First-principles data

According to PBEsol, Ir2RhAl3 (P-3m1) (remark: doubtful: it includes the strain energy of another functional's geometry) has an energy of mixing from IrAl and RhAl in the Pm-3m structure of -0.483 meV/atom.